Simulation summary

Compound	Space group	Theory	Result	measured
AsCd₃Cr₉S₁₅	Pm	r2SCAN	crystal density 4.20 g cm⁻³; energy relative to the most stable decomposition products 40 meV per atom; crystal binding energy relative to isolated atoms 3.86 eV/atom	-
F₆RaSn	F4̄3m	r2SCAN	crystal density 5.02 g cm⁻³; energy relative to the most stable decomposition products 115 meV per atom; crystal binding energy relative to isolated atoms 4.49 eV/atom	-
Ag2HfVO5	P4/nmm	r2SCAN+U	crystal density 7.48 g cm⁻³; energy relative to the most stable decomposition products 185 meV per atom; DOS(E_F) 0.21 per eV per atom	-
CaF₄Li₂	I422	r2SCAN+rVV10	crystal density 2.85 g cm⁻³; energy relative to the most stable decomposition products 160 meV per atom; crystal binding energy relative to isolated atoms 4.79 eV/atom	-
AlAu₃O₄	Cmmm	r2SCAN	crystal density 11.07 g cm⁻³; crystal binding energy relative to isolated atoms 4.16 eV/atom	-
NbP₅Ti₃	Pmmn	r2SCAN+rVV10	crystal density 4.76 g cm⁻³; energy relative to the most stable decomposition products 97 meV per atom; crystal binding energy relative to isolated atoms 5.42 eV/atom; DOS(E_F) 0.41 per eV per atom	-
TbFeSi	I41md	r2SCAN	crystal density 7.03 g cm⁻³; energy relative to the most stable decomposition products 161 meV per atom; DOS(E_F) 0.64 per eV per atom	-
Mn2O3	C2/c	r2SCAN+U	crystal density 5.06 g cm⁻³	Mn2O3 (cubic, Ia-3): density = 4.81 g/cm³ (specific gravity)
RuOs2O6	P42/mnm	r2SCAN	crystal density 10.08 g cm⁻³; energy relative to the most stable decomposition products -4 meV per atom; crystal binding energy relative to isolated atoms 5.52 eV/atom; DOS(E_F) 0.39 per eV per atom	-
FeAlGe2	P-3m1	r2SCAN	crystal density 5.28 g cm⁻³; energy relative to the most stable decomposition products 39 meV per atom; crystal binding energy relative to isolated atoms 4.09 eV/atom; DOS(E_F) 0.25 per eV per atom	-
LiBaNbTe4	I-4	r2SCAN+rVV10	crystal density 4.82 g cm⁻³; energy relative to the most stable decomposition products 162 meV per atom; crystal binding energy relative to isolated atoms 3.89 eV/atom	-
GaW	Fd3̄m	r2SCAN	crystal density 13.82 g cm⁻³; energy relative to the most stable decomposition products 420 meV per atom; crystal binding energy relative to isolated atoms 5.04 eV/atom; DOS(E_F) 0.41 per eV per atom	-
Ge₃Se₄	Fd3̄m	r2SCAN+rVV10	crystal density 5.18 g cm⁻³; energy relative to the most stable decomposition products 138 meV per atom; crystal binding energy relative to isolated atoms 3.41 eV/atom; DOS(E_F) 0.28 per eV per atom	-
Ni₂S₄Zr	Cm	r2SCAN	crystal density 4.57 g cm⁻³; energy relative to the most stable decomposition products 73 meV per atom; crystal binding energy relative to isolated atoms 4.79 eV/atom	-
Al₂CoSi₂	C2/m	r2SCAN	crystal density 4.03 g cm⁻³; energy relative to the most stable decomposition products 75 meV per atom; crystal binding energy relative to isolated atoms 4.46 eV/atom; DOS(E_F) 0.26 per eV per atom	-
B₁₈MnTa₈	R3̄m	r2SCAN	crystal density 11.52 g cm⁻³; energy relative to the most stable decomposition products 60 meV per atom; crystal binding energy relative to isolated atoms 7.26 eV/atom; DOS(E_F) 0.25 per eV per atom	-
O₆Ti₃Y	Ia3̄	r2SCAN+U	crystal density 4.57 g cm⁻³; energy relative to the most stable decomposition products 74 meV per atom	-
Ag₅Au₃Te₄	I4₁	r2SCAN+rVV10	crystal density 9.63 g cm⁻³; energy relative to the most stable decomposition products 30 meV per atom; crystal binding energy relative to isolated atoms 3.16 eV/atom	-
Ba₂ORb₂Te₂	I4/mmm	r2SCAN	crystal density 4.46 g cm⁻³; energy relative to the most stable decomposition products 36 meV per atom; crystal binding energy relative to isolated atoms 3.75 eV/atom	-
Nb2VO7	C2	r2SCAN+U+rVV10	crystal density 4.40 g cm⁻³; energy relative to the most stable decomposition products 28 meV per atom	-
BaCo₂N₂Sn	P1̄	r2SCAN	crystal density 6.02 g cm⁻³; energy relative to the most stable decomposition products 82 meV per atom; crystal binding energy relative to isolated atoms 4.32 eV/atom; DOS(E_F) 0.50 per eV per atom	-
In₅Pd₇	Immm	r2SCAN	crystal density 10.72 g cm⁻³; energy relative to the most stable decomposition products 35 meV per atom; crystal binding energy relative to isolated atoms 3.94 eV/atom; DOS(E_F) 0.38 per eV per atom	-
Ca3LaAlAs4	Pbam	r2SCAN	crystal density 4.12 g cm⁻³; energy relative to the most stable decomposition products 31 meV per atom; crystal binding energy relative to isolated atoms 4.17 eV/atom	-
Mn₆TaTi	Pmm2	r2SCAN	crystal density 7.70 g cm⁻³; crystal binding energy relative to isolated atoms 4.01 eV/atom; DOS(E_F) 0.397 per eV per atom	-